First-principles data

PbAs2Te4(100) in #15 by r2SCAN+rVV10 => surface energy σ 0.30 J/m^2
ScMg4Ag3In2 in #123 by r²SCAN => formation enthalpy -0.26 eV per atom
ZnIn8Pb2 in #123 by r²SCAN => crystal density 7.88 g/cm³, energy relative to competing phases 34 meV per atom, crystal binding energy relative to isolated atoms 2.36 eV per atom, density of states at the Fermi energy 0.42 per eV per atom
Ca2PbZr3O9 in #62, temperature: 300 by r²SCAN => largest eigenvalue of κ_lat (r2SCAN, phonon BTE, T = 300 K) 2.03 W m⁻¹ K⁻¹, κ_L (avg., isotopically pure, 300 K, r2SCAN-BTE) 1.91 W m⁻¹ K⁻¹, four-phonon scattering rate of heat-carrying phonons normalized to their total rate at 300 K (Boltzmann equation, r2SCAN functional) 16.0 %, Λ_50 at 300 K (phonon BTE, r2SCAN) 15.7 nm, aa component of the lattice thermal conductivity tensor at 300 K (BTE with r2SCAN force constants) 2.03 W m⁻¹ K⁻¹, phonon thermal conductivity along b at 300 K from r²SCAN Boltzmann transport calculations 1.68 W m⁻¹ K⁻¹
cubic perovskite LiBaH3, temperature: 900, bands: hse06, carriers: holes, doping: 19 by strained cells' levels (r2SCAN, without spin-orbit coupling) => hole deformation potential 2.1 eV
Mg3BiN in #194 by r2SCAN+rVV10 => crystal density 5.27 g/cm³, crystal binding energy relative to isolated atoms 3.10 eV per atom, density of states at the Fermi energy 0.155 per eV per atom
Cu4Si3O8 in #166 by r2SCAN+U => formation enthalpy -1.89 eV per atom
Ir2Al3(001) in #71 by r²SCAN => surface energy σ 1.79 J/m^2
Sb2Te3 in Pnma, carriers: electrons by HSE => smallest HSE06 direct gap between the first and second conduction bands near the band edge (up to 5 eV) 0.00 eV
DyCuAl3 in #107 by GGA-PBEsol => crystal density 5.75 g/cm³, density of states at the Fermi energy 0.25 per eV per atom
InAl2Sb3 in #9 by r2SCAN+rVV10 => formation enthalpy -0.23 eV per atom
La3Be2P4N11 in #100 by r²SCAN => bulk modulus B_0 135 GPa
LiAg2SbSeS3 in #1 by DD-r2SCANH with spin-orbit coupling => calculated band gap E_g 1.88 eV
HfSnO4 in #65, temperature: 300, grain: 20 by Boltzmann equation in r2SCAN => average lattice thermal conductivity at 300 K from the Boltzmann transport equation with r2SCAN 32.93 W m⁻¹ K⁻¹, minimum principal component of κ_ph(300 K) from the BTE at the r²SCAN level 25.33 W m⁻¹ K⁻¹, lattice thermal conductivity anisotropy ratio κ_max/κ_min at 300 K (BTE, r2SCAN) 1.84, mean relative phonon linewidth at 300 K (BTE, r2SCAN) 1.00 %, off-diagonal share of the lattice thermal conductivity at 300 K from r2SCAN Boltzmann transport 1.00 %, mean phonon thermal conductivity κ_ph at 300 K and 20 nm grain size calculated with the r2SCAN functional 9.6 W m⁻¹ K⁻¹
Li16Hf8WMo7O48 in P1 by r2SCAN+U => crystal density 5.81 g/cm³, energy relative to competing phases 43 meV per atom
KHgC4 in #191 by r²SCAN => net magnetic moment μ 0.00 Bohr magnetons per atom
Be2GeO4 in #62 by r²SCAN => aa component of the lattice thermal conductivity tensor at 300 K (BTE with r2SCAN force constants) 35.73 W m⁻¹ K⁻¹, phonon thermal conductivity along b at 300 K from r²SCAN Boltzmann transport calculations 42.86 W m⁻¹ K⁻¹, lattice thermal conductivity along [001] at 300 K obtained by solving the BTE with r2SCAN force constants 52.61 W m⁻¹ K⁻¹, Λ_50 at 300 K (phonon BTE, r2SCAN) 165.4 nm, κ_L (avg., isotopically pure, 300 K, r2SCAN-BTE) 46.98 W m⁻¹ K⁻¹, four-phonon scattering rate of heat-carrying phonons normalized to their total rate at 300 K (Boltzmann equation, r2SCAN functional) 2.0 %
Bi2O3(210) in #61 by r2SCAN+rVV10 => surface energy σ 0.34 J/m^2
Ag3Cu3V2Te8 in #160, temperature: 600, carriers: electrons, doping: 19 by r²SCAN => POP share of the total electron scattering rate at 600 K (pure crystal) 62 %, electron POP scattering rate at 600 K (undoped crystal) 138.1 per ps, CBM deformation potential E_def 1.6 eV, high-frequency dielectric constant used as input to AMSET 9.1, low-frequency dielectric constant used as input to AMSET 10.0, polar phonon effective energy ħω_eff 12 meV
ZrTiIr2Sb2 in #115, temperature: 300 by Boltzmann equation in r2SCAN => orientationally averaged κ_lat at 300 K from r2SCAN 15.7 W m⁻¹ K⁻¹, minimum principal component of κ_ph(300 K) from the BTE at the r²SCAN level 14.05 W m⁻¹ K⁻¹, lattice thermal conductivity anisotropy ratio κ_max/κ_min at 300 K (BTE, r2SCAN) 1.17, mean relative phonon linewidth at 300 K (BTE, r2SCAN) 0.40 %, off-diagonal share of the lattice thermal conductivity at 300 K from r2SCAN Boltzmann transport 0.00 %
CaIrSi3 in #107 by r²SCAN => crystal density 6.08 g/cm³, energy relative to competing phases -5 meV per atom, crystal binding energy relative to isolated atoms 5.31 eV per atom, density of states at the Fermi energy 0.37 per eV per atom
Sr2Bi2O5 in Pnma, temperature: 300 by Boltzmann equation in r2SCAN => average lattice thermal conductivity at 300 K from the Boltzmann transport equation with r2SCAN 2.98 W m⁻¹ K⁻¹, minimum principal component of κ_ph(300 K) from the BTE at the r²SCAN level 1.77 W m⁻¹ K⁻¹, lattice thermal conductivity anisotropy ratio κ_max/κ_min at 300 K (BTE, r2SCAN) 2.22, mean fractional phonon linewidth ⟨Γ/ω⟩ at T = 300 K from r²SCAN 3.0 %, relative coherence contribution to the lattice thermal conductivity at 300 K (r2SCAN) 9.00 %
KCa3GaAl2Ge3O14 in #8 by the Bethe-Salpeter equation (on r2SCAN's bands, from G0W0's gap) => calculated E_opt (lowest bright exciton, QP gap from G0W0) 5.77 eV
CsPbAs in #186 by AMSET without the carriers' screening of phonons (r2SCAN's bands fitted to HSE06's, with spin-orbit coupling) => hole mobility at p = 10¹⁹ cm⁻³ and 600 K (AMSET) 48 cm2/V·s